Computed values

formula & system & theory & result \\
\hline
layered hexagonal (held flat) AlN with Ca on 16.7% of the cation sites and Hf on 16.7% of the cation sites & clamped to the wurtzite phase's (0001) plane at -2% biaxial strain, one quasi-random Al32Ca8Hf8N48 cell & r2SCAN+rVV10 & cell volume per cation 21.79 Å³; axial ratio c/a 1.490; average in-plane stress (positive = tensile, negative = compressive) -30.3 GPa \\
rock salt GaN with Mg on 6.25% of the cation sites and W on 2.08% of the cation sites & stress-free, one quasi-random Ga44Mg3WN48 cell & r2SCAN+rVV10 & cell volume per cation 18.83 Å³ \\
polar orthorhombic (Pca21) ZrO2 with Ca on 6.25% of the cation sites and Ta on 12.5% of the cation sites & stress-free, one quasi-random Zr26Ta4Ca2O64 cell & r2SCAN+rVV10 & cell volume per cation 33.87 Å³; mean polar shift of the anions from ideal fluorite positions 0.268 Å \\
planar-constrained hexagonal h-GaN with 4.17% of the cations replaced by Mg and 2.08% by Ta & zero external stress, random alloy modelled by one Ga45Mg2TaN48 SQS & r2SCAN+rVV10 & cell volume per cation 22.32 Å³; axial ratio c/a 1.413 \\
Hf0.5Zr0.5O2:(Ca,W) in the polar Pca2₁ phase, on 3.12% and 3.12% of cation sites respectively & unstressed, a single quasi-random Hf15Zr15CaWO64 supercell, uniform P reversal in which polar and spacer layers trade places & r2SCAN+rVV10 & VTS per cation 33.74 Å³; theoretical electronic band gap (at the transition state) 3.16 eV \\
(Na, Al)-codoped w-ZnO with Na on 8.33% and Al on 8.33% of cation sites & unstressed, one Zn40Na4Al4O48 SQS, uniform polarity inversion across the flat-layer hexagonal state & r2SCAN+rVV10 & VTS per cation 22.59 Å³; c/a (TS) 1.329; theoretical electronic band gap (at the transition state) 1.45 eV \\
planar-constrained hexagonal h-GaN with 16.7% of the cations replaced by Mg and 16.7% by Hf & lattice-matched in plane to wurtzite (0001), biaxially strained by +2%, one SQS supercell (Ga32Mg8Hf8N48) & r2SCAN+rVV10 & cell volume per cation 22.88 Å³; axial ratio c/a 1.414; average in-plane stress (positive = tensile, negative = compressive) -9.7 GPa \\
Al-doped ferroelectric orthorhombic ZrO2 (Pca2_1) with 12.5% of the cations substituted, the dopants clustered on neighboring sites and charge-compensating vacancies on 3.12% of the O sites & mechanically free Zr28Al4O62 cell, single-domain switching by way of Pbcm, oxygen traversing the cation layers & r2SCAN+rVV10 & VTS per cation 32.21 Å³; theoretical electronic band gap (at the transition state) 3.90 eV \\